Simulation summary

amorphous InGaZnO4, O atom (bonded to 1 In and 2 Ga; 2.50 Å from the defect) at an O vacancy (charge 0; the missing O was bonded to 1 In and 2 Ga; nearest metals Ga at 1.9 Å, In at 2.2 Å, Ga at 3.0 Å, In at 3.0 Å and Zn at 3.5 Å) / r2SCAN (remark: not checked against measurements; a learned potential made the glass; includes a lasting rearrangement of the glass; with the core hole its sign may differ) / O 1s binding energy shift without final-state effects, relative to the O average in the defect-free film 0.01 eV / change in the atom's initial-state O 1s binding energy on introducing the defect -0.28 eV
SiI3N(C(CH3)(NCH3))(CH3) adsorbed on Si-terminated MnP-type RhSi(011) (axes b < a < c) / RPBE//rev-vdW-DF2 (remark: the same calculation in rev-vdW-DF2 missed its lab check; a lower, chelated state may have been missed) / surface binding energy of the adsorbate, E_b (negative if bound) 0.52 eV / formation energy with respect to gaseous CH₄, NH₃, SiH₄, HI and H₂ 3.83 eV
CH₃N(C)CHC* → CH₃NC* + CHC* on Al/Co-terminated CoAl(110) / rev-vdW-DF2 (remark: not checked against measurements; the program warned about an electronic state) / ΔE_r (each adsorbed species calculated separately) 0.28 eV
a single Ru adatom on Ru(0001) with Pd in a quarter of its top layer / PBEsol (remark: not checked against measurements; the added element's arrangement is assumed) / hopping barrier along the easiest diffusion direction 1.507 eV
polar o-HfO₂ with 6.25% of the cations replaced by Dy and 1.56% of the O sites left vacant as compensation, fully relaxed, one Hf₃₀Dy₂O₆₃ SQS, uniform shift-across (SA) switching path through Pbcm, O passing through the cation planes / LDA (remark: the same calculation in r2SCAN+rVV10 missed its lab check; real films switch at far lower fields) / intrinsic coercive field from the maximum slope of the switching path, forward 19.4 MV/cm / intrinsic E_c from the steepest slope of the path (backward) 18.7 MV/cm
AlN(101̄0) with NH₂ and H coadsorbed one per site on all first-layer Al and N atoms respectively, band of the bend of NH bonded to three Al (the 2nd highest in wavenumber of 4 such; one mode per cell) at the reacting site after the step N-H* + SiMe3(NMe2) → N-SiMe3* + HNMe2, cell area 0.9 nm² / PBEsol (remark: not checked against measurements; the product may have lower forms) / infrared intensity per cell for polarization perpendicular to the surface 0.5 km/mol
unsupported (001) nanosheet comprising 6 cationic layers of t-Hf₀.₅Zr₀.₅O₂ (P42/nmc), 2 HCl adsorbed on each side of the slab per 26 Å² cell, Hf and Zr on alternating planes, indexed to a 3.6 × 3.6 × 5.2 Å bulk cell / one-shot HSE06 on r2SCAN+rVV10 orbitals and geometries (remark: not checked against measurements) / surface formation energy (mean of both faces, relative to the crystal and free HCl at 0 K) -0.08 J m-2 / E_form from bulk monoclinic P21/c and free molecular HCl at 0 K 105.3 meV per cation / ΔE_bulk of the parent phase relative to the m-phase (P21/c) 125.5 meV per cation / ΔE per adsorbed HCl with respect to the clean film (negative when adsorption is favored) -1.099 eV
zircon-type hafnium orthosilicate, interstitial H complexed with the Hf vacancy, charge 0, spin 1/2, about C1 symmetry, nucleus: Hf with 8 O at 2.11 to 2.26 Å, 4.59 Å from the atom with the most spin / r2SCAN on HSE06 geometries (remark: this charge is never the stable one; the isotropic part lacks core polarization) / ¹⁷⁷Hf Fermi contact hyperfine interaction -1.53 MHz / ¹⁷⁷Hf dipolar HFC A_dip (A∥ = A_iso + 2A_dip) -0.06 MHz
the reaction MoOCl4(g) + 5 BH3(g) → Mo(s) + 4 BH2Cl(g) + BH2OH(g) + 2 H2(g) / r2SCAN+rVV10//rev-vdW-DF2 (remark: this method missed its lab check, putting depositions too far uphill) / electronic contribution to the reaction energy -4.50 eV / Δ_rG at 200 °C, p_i = 1 bar for every gas -5.11 eV / Δ_rG at 300 °C, p_i = 1 bar for every gas -5.24 eV / Δ_rG at 400 °C, p_i = 1 bar for every gas -5.38 eV
the transition state for diffusion of O into the Si-terminated NiSi2(111) surface, 2.0 O atoms/nm², between its most stable site up to 2.58 Å deep and that 2.58 to 5.16 Å deep / rev-vdW-DF2 / O vibrational frequency (lower of two transverse modes, frozen lattice) 351 1/cm / larger of the two oxygen normal-mode frequencies transverse to the reaction path with the host immobilized 659 1/cm
aqueous conversion of [In(OH)(H2O)5]²⁺ (octahedral, singlet) to [In(OH)(H2O)4]²⁺ (trigonal bipyramidal, singlet), H₂O(l) used to balance the equation / LC-ωPBE-D3(BJ)/SMD//B3LYP-D4 with no outer waters (remark: not checked against measurements) / ΔG⦵ at 25 °C 21.9 kJ mol⁻¹
yttrium aluminum garnet (Y₃Al₅O₁₂), P-on-Al substitution, substitutional on Wyckoff letter d (multiplicity 24), surrounded by 4 oxygen atoms averaging 1.77 Å away / DD-RSH-CAM (remark: the host's gap may be too wide) / (2+/0) level relative to the valence band maximum 6.52 eV / (2+/0) level's depth below the conduction band minimum 1.57 eV